## CdH2O2, F substitutional on O in a sheet, 1 in every 14 substituted
HSE06+D3(BJ) results
remark: doubtful
net spin moment of the cell: 0.500 μB
largest spin moment on one atom: 0.011 μB

## P-AuBr, Se substitutional on Br, doped at 1 in 16, biaxially strained by +1.2% in the (001) plane
PBE+D3(BJ) results
remark: doubtful: the moment doesn't fit the electron count, so bands are partly filled on this k-mesh
net spin moment of the cell: 0.778 μB
largest spin moment on one atom: 0.280 μB

## TlSbO2 in P4mm, Zn substitutional on Tl, with 25% zinc and -2.25% equibiaxial strain parallel to (001) in the ordered crystal's frame
rev-vdW-DF2 results
net spin moment of the cell: 0.903 μB
largest spin moment on one atom: 0.139 μB

## gamma-AlH3, neutral vacancy on the H sublattice (site 2 of 4), simulation box of 48 atoms
PBE+D3(BJ) results
net spin moment of the cell: 1 μB
largest spin moment on one atom: 0.083 μB

## Ga2S2Te in I4_1md, Zn substitutional on Ga, x_Zn = 25%
PBE+D4+U results
remark: doubtful: the moment doesn't fit the electron count, so bands are partly filled on this k-mesh
net spin moment of the cell: 0.819 μB
largest spin moment on one atom: 0.224 μB

## Al4SbAs3 in P-42m, neutral As vacancy (site 1 of 2), under +1.5% of biaxial strain in the (001) plane, 64-atom cell
PBEsol results
remark: doubtful
net spin moment of the cell: 0.249 μB
largest spin moment on one atom: 0.009 μB

## Si2GeN4 in P1, neutral N vacancy (site 6 of 16), 28-atom cell
PBE results
remark: doubtful
net spin moment of the cell: 0.498 μB
largest spin moment on one atom: 0.107 μB

## β-MoSi2 in P6222, V substituting for Mo, 16.7% V
LDA (VWN) results
remark: doubtful
net spin moment of the cell: 0.207 μB
largest spin moment on one atom: 0.097 μB

## Zn3HgS4 in P-4m2, Sb substitutional on Hg, +1.2% biaxial strain in the (001) plane (indexed on the ordered cell), 1 in 4
PBE results
remark: doubtful: the moment doesn't fit the electron count, so bands are partly filled on this k-mesh
net spin moment of the cell: 0.761 μB
largest spin moment on one atom: 0.162 μB

## smithsonite (ZnCO3) in R-3c, neutral vacancy on the Zn sublattice, simulation box of 40 atoms
r²SCAN results
net spin moment of the cell: 2 μB
largest spin moment on one atom: 0.116 μB

## orthorhombic tridymite (SiO2) in C2221, neutral Si vacancy, 36-atom cell
r²SCAN+rVV10 results
net spin moment of the cell: 4 μB
largest spin moment on one atom: 0.757 μB

## AlGa5Sb6 in P3m1, neutral vacancy on the Ga sublattice (site 1 of 5), simulation box of 36 atoms
HSE06 results
remark: doubtful: a missing or small moment may come from starting with too little spin, or none
net spin moment of the cell: 0.000 μB
largest spin moment on one atom: 0.000 μB